First-principles data

orthorhombic TiSi2 (010) surface in Immm, #71, 5.1 Å film; MACE-MPA-0 (machine-learned potential); surface energy: 1.8 J/m²
orthorhombic NiPtGe2 (100) surface in Pmn21, #31, 3.6 Å film; DFT-PBEsol; surface energy: 1.2 J/m²
tetragonal PbSc3 (100) surface in I4/mmm, #139, 4.3 Å film; DFT-PBEsol; surface energy: 1.2 J/m²
orthorhombic PtZrSi2 (100) surface in Pmn21, #31, 6.1 Å film; DFT-PBEsol (remark: doubtful: it includes the strain energy of another functional's geometry); surface energy: 1.4 J/m²
tetragonal In4CuAg (100) surface in I422, #97, 6.9 Å film; PET-OMAD-S (machine-learned potential); surface energy: 0.6 J/m²
orthorhombic AlMo3 (010) surface in Immm, #71, 4.4 Å film; DFT (r2SCAN) (remark: doubtful: it includes the strain energy of another functional's geometry); surface energy: 2.5 J/m²
trigonal FeCuSe2 (11-20) surface in P3m1, #156, 3.9 Å film; DFT-PBEsol (remark: doubtful: it includes the strain energy of another functional's geometry); surface energy: 0.4 J/m²
hexagonal ZrN (10-10) surface in P63/mmc, #194, 8.2 Å film; DFT (r2SCAN) (remark: doubtful: it includes the strain energy of another functional's geometry); surface energy: 1.7 J/m²
rhombohedral RuRe (10-10) surface in R-3m, #166, 3.9 Å film; PET-OMat-S (machine-learned potential); surface energy: 2.9 J/m²
α-AlLiO2 (11-20) surface, 7.1 Å film; DFT-PBE; surface energy: 2.0 J/m²
orthorhombic ordered Hf0.5Ti0.5Si2 (110) surface in F222, #22, 8.4 Å film; optB88-vdW (remark: doubtful: it includes the strain energy of another functional's geometry); surface energy: 2.3 J/m²
trigonal Zn2AsI (11-20) surface in P3m1, #156, 8.3 Å film; DFT-PBE (remark: doubtful: it includes the strain energy of another functional's geometry); surface energy: 0.2 J/m²
Ge3SSeTe in Cm, (010) surface, 8.0 Å film; DFT-PBE; surface energy: 0.2 J/m²
orthorhombic Ga3AsP2 (100) surface in Cmc21, #36, 5.8 Å film; DFT-PBEsol; surface energy: 0.8 J/m²
rhombohedral Ca2N (11-20) surface in R-3m, #166, 3.6 Å film; CHGNet 0.3.0 (machine-learned potential); surface energy: 0.4 J/m²
orthorhombic tridymite (SiO2) in C2221, #20, (110) face, 8.8 Å film; PBE+D3(BJ) (remark: doubtful: it includes the strain energy of another functional's geometry); surface energy: 1.6 J/m² [measured: SiO2 (amorphous): mean surface energy = 0.26 J/m² (296 K, total surface energy (enthalpy), heat of solution)]
LaZn2 in Imma, (110) surface, 7.9 Å film; DFT-PBEsol; surface energy: 1.2 J/m²
face-centered cubic Ti (110) surface, 5.7 Å film; DFT-PBEsol; surface energy: 2.1 J/m² [measured: Ti (P63/mmc): mean surface energy = 1.7 J/m²]
tetragonal GeO2 (100) surface, 11.2 Å film; SevenNet-0 (machine-learned potential); surface energy: 0.8 J/m²
PdAu in Pm-3m, (110) surface, 13.7 Å film; EAM (force field); surface energy: 1.2 J/m²
CrSi2-type TaGe2 (0001) surface, 6.7 Å film; DFT-PBE (remark: doubtful: it includes the strain energy of another functional's geometry); surface energy: 1.7 J/m²
Nb3CN2 in Amm2, (010) surface, 18.3 Å film; PET-MAD-S 1.6 (machine-learned potential); surface energy: 3.0 J/m²
rhombohedral Al2CO (11-20) surface in R3m, #160, 6.5 Å film; DFT-PBE (remark: doubtful: it includes the strain energy of another functional's geometry); surface energy: 1.3 J/m²
orthorhombic PtGe (010) surface, 5.5 Å film; revPBE (remark: doubtful: it includes the strain energy of another functional's geometry); surface energy: 1.1 J/m²